Simulation summary

the reactant complex of the gas-phase protolysis Ta(NH2)2Cl3 + NH3 → Ta(NH2)3Cl2 + HCl (singlet) was studied in ωB97X-D3(BJ), where its Ta–Cl distance (bond broken in the reaction) equals 2.37 Å, its MBO(Ta–Cl) for the bond broken during the reaction equals 1.01, its H–N distance (bond broken in the reaction) equals 1.02 Å, its MBO(H–N) for the bond broken during the reaction equals 0.96, its Ta–N distance (bond formed in the reaction) equals 2.35 Å and its Mayer bond index of the Ta-N bond that the reaction creates equals 0.42.